DFT results

formula & space group & system & functional & isotropic ¹⁷O hyperfine coupling a [MHz] & axial ¹⁷O hyperfine coupling b (A∥ = a + 2b) [MHz] & quadrupole coupling eQVzz/h of ¹⁷O [MHz] & net spin on the atom (in its Voronoi cell) [electrons] \\
\hline
monoclinic HfO2 & P21/c & Al on Hf's site next to interstitial Cu, charge +1, spin 1/2, about C1 symmetry, nucleus: O with 1 Cu at 1.92 Å and 3 Hf at 2.12 to 2.18 Å, 1.92 Å from the atom with the most spin & DD-PBE0 on HSE06 geometries & -27.9 & -14.2 & -2.76 & 0.076 \\